tetragonal LaRu$_{2}$P$_{2}$ (lanthanum ruthenium phosphide) (space group I4/mmm), (101) surface plane, film thickness 7.5 Å
functional: PBEsol
mean NN distance: 2.447 Å
slab thickness d between the centres of the outermost atoms: 6.402 Å
shortest nearest-neighbor distance: 2.255 Å

(100) gamma-P$_{3}$N$_{5}$ surface, film thickness 5.2 Å
functional: PBE+D4
E$_{vac}$ − E$_{CBM}$: 5.31 eV

trigonal intermetallic Co$_{3}$Ni$_{4}$Cu$_{3}$ (space group P3m1), palladium incorporated on the nickel sublattice (Pd$_{Ni}$) (site 3 of 4), Pd doping level: 25%
functional: PBEsol
D(E) averaged from about 0.4 eV below to about 0.4 eV above E$_{F}$: 0.933 states/eV per atom
spin polarization near the Fermi level: -45.35 %
M$_{tot}$ per cell: 6.586 Bohr magnetons
maximum atom-resolved spin moment: 1.799 Bohr magnetons

cubic Hg$_{4}$TeSe$_{3}$ (space group P$\bar{4}$3m)
functional: LDA
highest Gamma-point phonon wavenumber of the calculated cell: 172.0 1/cm
ΔE$_{mix}$ vs. F$\bar{4}$3m HgTe and F$\bar{4}$3m HgSe: 9.057 meV/atom

Cr$_{2}$Br$_{5}$Cl, isolated sheet
functional: PBEsol
mean NN distance: 2.423 Å
out-of-plane distance between the outermost atoms: 2.888 Å
lattice constant a: 6.275 Å
lattice parameter b: 10.71 Å
mean separation ⟨d⟩ between chlorine and its 2 closest neighbors: 2.334 Å
mean separation ⟨d⟩ between bromine and its 2 closest neighbors: 2.476 Å

CuPt-ordered InGaSb$_{2}$, cadmium incorporated on the indium sublattice (Cd$_{In}$), 1 of 7 replaced
functional: PBE
lattice constant a: 4.526 Å
length of lattice vector c: 22.40 Å
mean dopant–neighbour distance over the 4 closest atoms: 2.805 Å
change in cell volume per atom: -0.543 %

CuSn4 (space group Ccce)
functional: MACE-MPA-0 (machine-learned potential)
Voigt–Reuss–Hill shear modulus: 9.45 GPa
Young's modulus (Voigt–Reuss–Hill average): 26.63 GPa
Voigt-Reuss-Hill Poisson ratio ν$_{VRH}$: 0.409
polycrystalline P-wave velocity: 2.913 km s⁻¹
shear sound speed (polycrystalline): 1.141 km s⁻¹
Debye temperature from elastic wave velocities: 132.3 K

SnSi5 (space group P3m1), (11-20) surface, 4.0 Å film, hydrogen-capped
functional: HSE06
calculated band gap: 2.80 eV